Computed values

1. monoclinic MnBO3 (No. 15): HSE06 hybrid DFT magnetic moment per atom 0.00 Bohr magnetons per atom
2. Ba4InSbO8 (Cmmm): r2SCAN meta-GGA magnetic moment per atom 0.00 Bohr magnetons per atom
3. monoclinic Sr8Hf7VN16 (No. 12): DFT (PBEsol) magnetic moment per atom 0.00 Bohr magnetons per atom
4. Ti4CO (I41md): r2SCAN meta-GGA magnetic moment per atom 0.00 Bohr magnetons per atom
5. Sr2LaGaO5 (Fmmm): HSE06 hybrid DFT magnetic moment per atom 0.00 Bohr magnetons per atom
6. monoclinic Mg31ReC48 (No. 8): r2SCAN meta-GGA (remark: the magnetic order is undecided) magnetic moment per atom 0.01 Bohr magnetons per atom
7. β-tantalum oxynitride: DFT (PBEsol) magnetic moment per atom 0.00 Bohr magnetons per atom
8. hexagonal LaTiGe3 (No. 194): r2SCAN meta-GGA magnetic moment per atom 0.00 Bohr magnetons per atom
9. Cu2TaPdTe4 (P-42m): r2SCAN+rVV10 magnetic moment per atom 0.00 Bohr magnetons per atom
10. CuSnAsTe (R3m): r2SCAN+rVV10 magnetic moment per atom 0.00 Bohr magnetons per atom
11. triclinic Bi23WTe24Se24 (No. 1): r2SCAN+rVV10 (remark: the magnetic order is undecided) magnetic moment per atom 0.02 Bohr magnetons per atom
12. CaGa2Ge2O8 (C2/c): r2SCAN meta-GGA magnetic moment per atom 0.00 Bohr magnetons per atom
13. orthorhombic TaNb2W2 (No. 63): r2SCAN meta-GGA magnetic moment per atom 0.00 Bohr magnetons per atom
14. ZrSnO3 (R-3): HSE06+D3 magnetic moment per atom 0.00 Bohr magnetons per atom
15. triclinic Ca3Mg5Si8O24 (No. 1): r2SCAN meta-GGA magnetic moment per atom 0.00 Bohr magnetons per atom
16. orthorhombic CoPdGe2 (No. 26): r2SCAN meta-GGA magnetic moment per atom 0.00 Bohr magnetons per atom
17. trigonal gallium(III) sulfide (Ga2S3) (No. 164): r2SCAN+rVV10 magnetic moment per atom 0.00 Bohr magnetons per atom
18. monoclinic Sc2V3O8 (No. 12): HSE06 hybrid DFT magnetic moment per atom 0.00 Bohr magnetons per atom
19. rhombohedral La4Ti3O12 (No. 148): r2SCAN meta-GGA magnetic moment per atom 0.00 Bohr magnetons per atom
20. tetragonal Y4Mg3Zn (No. 123): r2SCAN meta-GGA (remark: the magnetic order is undecided) magnetic moment per atom 0.06 Bohr magnetons per atom
21. trigonal LiHf3Se6 (No. 164): rev-vdW-DF2 magnetic moment per atom 0.00 Bohr magnetons per atom
22. monoclinic Bi3Se2S2 (No. 12): DFT (PBEsol) magnetic moment per atom 0.00 Bohr magnetons per atom
23. triclinic La7InAl7AsO24 (No. 1): r2SCANh magnetic moment per atom 0.00 Bohr magnetons per atom
24. orthorhombic YIrAl (No. 62): r2SCAN meta-GGA magnetic moment per atom 0.00 Bohr magnetons per atom